Simulation summary

We ran PBEsol on r²SCAN geometries on substitutional W on the Cu site in amorphous Cu50Zr50 (arithmetic mean over sites) (remark: not checked against measurements; a learned potential made the glass; only 1 site gave a value; sites were chosen for an easy hop of the host's atom) and found that its barrier to hop into a neighbouring Cu vacancy is 0.37 eV.